HISS run on monoclinic ZrO2 (P21/c), As on Zr's site, net spin 0 μB at charge +1 and 1 μB at charge 0 (remark: one charge is never the lowest (negative U); one vibration describes it poorly; such values missed their lab check) finished: Huang–Rhys factor S for relaxation in charge state +1 from the geometry of charge state 0 = 44, 1D effective phonon energy ħΩ, charge +1, +1/0 CCD = 51 meV, Huang–Rhys factor S for relaxation in charge state 0 from the geometry of charge state +1 = 70, 1D effective phonon energy ħΩ, charge 0, +1/0 CCD = 32 meV
DFT-HSE06 run on low quartz (silica), pair made of the hydrogen interstitial and germanium replacing silicon, net spin 0 μB at charge +1 and 1 μB at charge 0 (remark: it has rearranged away from the named sites; one charge is never the lowest (negative U); one vibration describes it poorly; such values missed their lab check) finished: Huang–Rhys factor S for relaxation in charge state +1 from the geometry of charge state 0 = 84, 1D effective phonon energy ħΩ, charge +1, +1/0 CCD = 35 meV, Huang–Rhys factor S for relaxation in charge state 0 from the geometry of charge state +1 = 72, 1D effective phonon energy ħΩ, charge 0, +1/0 CCD = 29 meV, PL band width W(0 K) for hole capture by the 0 state = 0.57 eV
DFT-r2SCAN run on bixbyite indium oxide (No. 206), pair made of a vacancy on the indium sublattice and zinc replacing indium, on the In site with 6 O neighbours at a mean 2.18 Å and the In site with 6 O neighbours at a mean 2.19 Å, net spin 2 μB at charge 0 and 1 μB at charge -1 (remark: one vibration describes it poorly; such values missed their lab check) finished: Huang–Rhys factor S for relaxation in charge state 0 from the geometry of charge state -1 = 30, 1D effective phonon energy ħΩ, charge 0, 0/-1 CCD = 19 meV, 1D effective phonon energy ħΩ, charge -1, 0/-1 CCD = 30 meV
DFT-HSE06 run on β-silicon nitride (No. 176), pair made of the hydrogen interstitial and carbon replacing nitrogen, on the N site with 3 Si neighbours at a mean 1.74 Å, net spin 1 μB at charge -1 and 0 μB at charge -2, in a metastable form at charge -1 (remark: one charge is never the lowest (negative U); the pair isn't bound at some charges; one vibration describes it poorly; such values missed their lab check) finished: Huang–Rhys factor S for relaxation in charge state -1 from the geometry of charge state -2 = 8.5, 1D effective phonon energy ħΩ, charge -1, -1/-2 CCD = 191 meV, Huang–Rhys factor S for relaxation in charge state -2 from the geometry of charge state -1 = 21, 1D effective phonon energy ħΩ, charge -2, -1/-2 CCD = 152 meV, PL band width W(0 K) for hole capture by the -2 state = 0.56 eV
DFT-HSE06 run on monoclinic HfO2 (P21/c), C on O's site next to a vacancy of O, on the O site with 4 Hf neighbours at a mean 2.20 Å and the O site with 3 Hf neighbours at a mean 2.08 Å, net spin 0 μB at charge +2 and 1 μB at charge +1, in a metastable form at charge +2 (remark: one charge is never the lowest (negative U); a lower electronic state was found; one vibration describes it poorly; such values missed their lab check) finished: Huang–Rhys factor S for relaxation in charge state +2 from the geometry of charge state +1 = 41, 1D effective phonon energy ħΩ, charge +2, +2/+1 CCD = 33 meV, Huang–Rhys factor S for relaxation in charge state +1 from the geometry of charge state +2 = 96, 1D effective phonon energy ħΩ, charge +1, +2/+1 CCD = 32 meV
HISS run on hexagonal gallium nitride, pair made of a native nitrogen interstitial and arsenic replacing nitrogen, net spin 0 μB at charge +3 and 1 μB at charge +2 (remark: it has rearranged away from the named sites; one charge is never the lowest (negative U); one vibration describes it poorly; such values missed their lab check) finished: Huang–Rhys factor S for relaxation in charge state +3 from the geometry of charge state +2 = 63, 1D effective phonon energy ħΩ, charge +3, +3/+2 CCD = 29 meV, 1D effective phonon energy ħΩ, charge +2, +3/+2 CCD = 17 meV
DFT-r2SCAN run on hexagonal La2O3 (P-3m1), Fe on La's site, net spin 5 μB at charge 0 and 4 μB at charge -1 (remark: one vibration describes it poorly; such values missed their lab check) finished: Huang–Rhys factor S for relaxation in charge state 0 from the geometry of charge state -1 = 30, 1D effective phonon energy ħΩ, charge 0, 0/-1 CCD = 51 meV, Huang–Rhys factor S for relaxation in charge state -1 from the geometry of charge state 0 = 41, 1D effective phonon energy ħΩ, charge -1, 0/-1 CCD = 23 meV
DFT-r2SCAN run on β-Ga2O3 (C2/m), P on O's site, on the O site with 4 Ga neighbours at a mean 2.01 Å, and after taking an electron on the O site with 3 Ga neighbours at a mean 1.87 Å, net spin 0 μB at charge +7 and 1 μB at charge +6 (remark: it has rearranged away from the named sites; the same atoms are lower as another defect; one charge is never the lowest (negative U); an unsure charge correction; one vibration describes it poorly; such values missed their lab check) finished: Huang–Rhys factor S for relaxation in charge state +7 from the geometry of charge state +6 = 64, 1D effective phonon energy ħΩ, charge +7, +7/+6 CCD = 31 meV, 1D effective phonon energy ħΩ, charge +6, +7/+6 CCD = 28 meV
HISS run on quartz-type germanium dioxide, magnesium replacing germanium, net spin 0 μB at charge 0 and 1 μB at charge -1, in a metastable form at charge -1 (remark: it has rearranged away from the named sites; one vibration describes it poorly; from an extrapolated curve; such values missed their lab check) finished: Huang–Rhys factor S for relaxation in charge state -1 from the geometry of charge state 0 = 76
DFT-HSE06 run on alpha-alumina, pair made of the hydrogen interstitial and fluorine replacing oxygen, net spin 1 μB at charge +1 and 0 μB at charge 0 (remark: one charge is never the lowest (negative U); one vibration describes it poorly; such values missed their lab check) finished: Huang–Rhys factor S for relaxation in charge state +1 from the geometry of charge state 0 = 64, 1D effective phonon energy ħΩ, charge +1, +1/0 CCD = 44 meV, Huang–Rhys factor S for relaxation in charge state 0 from the geometry of charge state +1 = 47, 1D effective phonon energy ħΩ, charge 0, +1/0 CCD = 53 meV, photoluminescence linewidth at 0 K for recombination of a conduction-band electron with the defect in charge state +1 = 0.63 eV
HISS run on wurtzite aluminum nitride (No. 186), carbon replacing aluminum, net spin 1 μB at charge -2 and 0 μB at charge -3, in a metastable form at charge -3 (remark: it has rearranged away from the named sites; one charge is never the lowest (negative U); one vibration describes it poorly; such values missed their lab check) finished: Huang–Rhys factor S for relaxation in charge state -2 from the geometry of charge state -3 = 18, 1D effective phonon energy ħΩ, charge -2, -2/-3 CCD = 74 meV, Huang–Rhys factor S for relaxation in charge state -3 from the geometry of charge state -2 = 41, 1D effective phonon energy ħΩ, charge -3, -2/-3 CCD = 50 meV, PL band width W(0 K) for hole capture by the -3 state = 0.44 eV
DFT-HSE06 run on cubic diamond (carbon), pair made of the hydrogen interstitial and a substitutional aluminum impurity, net spin 0 μB at charge 0 and 1 μB at charge -1 (remark: the pair isn't bound at some charges; one vibration describes it poorly; such values missed their lab check) finished: Huang–Rhys factor S for relaxation in charge state 0 from the geometry of charge state -1 = 14, 1D effective phonon energy ħΩ, charge 0, 0/-1 CCD = 135 meV, 1D effective phonon energy ħΩ, charge -1, 0/-1 CCD = 108 meV, PL band width W(0 K) for hole capture by the -1 state = 0.20 eV